Calculated properties

Task: estimate the r2SCAN result for triclinic SrSiHF₇ (P1).
Answer: net magnetic moment μ 0.00 μB/atom

Q: What does r²SCAN+U give for monoclinic Na₂CrH₂F₈ (C2/m) (remark: the magnetic order is undecided)?
A: The net magnetic moment μ is 0.15 μB/atom.

Task: estimate the r²SCAN+rVV10 result for BaHgIn3 (I4mm).
Answer: photon-energy span of the hyperbolic band 0.00 eV, C* value in CIELAB colour space 4, lightness in CIE L*a*b* colour space 80, CIELAB a* 1, CIE 1976 colour parameter b* -4 and minimum plasma frequency over polarization directions 3.92 eV

Task: estimate the r2SCAN result for Mg2Rh3Si (R-3m).
Answer: formation energy from the elements -0.60 eV/atom

Task: estimate the HSE06 result for rhombohedral Ba₂AcSbO₆ (R3̄).
Answer: calculated band gap 5.49 eV

Q: What does r²SCAN+rVV10 give for tetragonal SnMoO₄ (I4₁/a)?
A: The net magnetic moment μ is 0.00 μB/atom.

Task: estimate the HSE06 result for cubic Ba₃Ga₂O₅Cl₂ (I2₁3).
Answer: calculated direct band gap 5.18 eV

Task: estimate the HSE06 result for HP3-SiS₂.
Answer: calculated band gap 3.88 eV